At the HSE06 level, B incorporated on the Mg sublattice in rock-salt MgO (charge 0, spin 1/2, about C3v symmetry, nucleus: Mg with 6 O at 2.05 to 2.38 Å, 3.89 Å from the atom with the most spin, mean of 3 alike) shows a magnesium-25 quadrupole coupling constant eQV_zz/h of 7.89 MHz, a η of 0.00, a site spin magnetisation (Voronoi-cell integration) of 0.006 electrons, a local s-channel spin population (PAW-sphere projection) of 0.001 electrons and a spin-up minus spin-down p occupation in the atom's PAW sphere of 0.001 electrons.